First-principles data

According to r2SCAN+rVV10, SiCaBON glass (26.9 at.% Si, 11.3 at.% Ca, 5.2 at.% B, 23.8 at.% O and 32.8 at.% N) (remark: a learned potential made the glass) has an average bond length of 1.952 Å and an E_form of -1.926 eV per atom. According to r2SCAN+rVV10, amorphous Si74Mg17B9 oxynitride with 53% N (remark: a learned potential made the glass) has an average bond length of 1.761 Å and an E_form of -1.880 eV per atom. At the r2SCAN+rVV10 level, SiMgBON glass (27.1 at.% Si, 9 at.% Mg, 6.9 at.% B, 23.9 at.% O and 33.1 at.% N) (remark: a learned potential made the glass) shows an average bond length of 1.770 Å and an E_form of -1.785 eV per atom. At the r2SCAN+rVV10 level, SiCaBON glass (27.3 at.% Si, 10.8 at.% Ca, 5.2 at.% B, 23.2 at.% O and 33.4 at.% N) (remark: a learned potential made the glass) shows an average bond length of 1.945 Å and an E_form of -1.908 eV per atom. According to r2SCAN+rVV10, amorphous B33Si31Ca27Al9 oxide (remark: a learned potential made the glass) has an average bond length of 1.877 Å and an E_form of -2.985 eV per atom. According to r2SCAN+rVV10, SiMgBON glass (29.7 at.% Si, 11.4 at.% Mg, 2.6 at.% B, 19.7 at.% O and 36.6 at.% N) (remark: a learned potential made the glass) has an average bond length of 1.818 Å and an E_form of -1.700 eV per atom. According to r2SCAN+rVV10, silicon barium germanium boron oxide glass (Si0.51Ba0.31Ge0.11B0.07O1.655) (remark: a learned potential made the glass) has an average bond length of 2.171 Å and an E_form of -2.921 eV per atom. At the r2SCAN+rVV10 level, SiBCaON glass (27.9 at.% Si, 7.6 at.% B, 6.8 at.% Ca, 24.8 at.% O and 32.9 at.% N) (remark: a learned potential made the glass) shows an average bond length of 1.852 Å and an E_form of -1.872 eV per atom.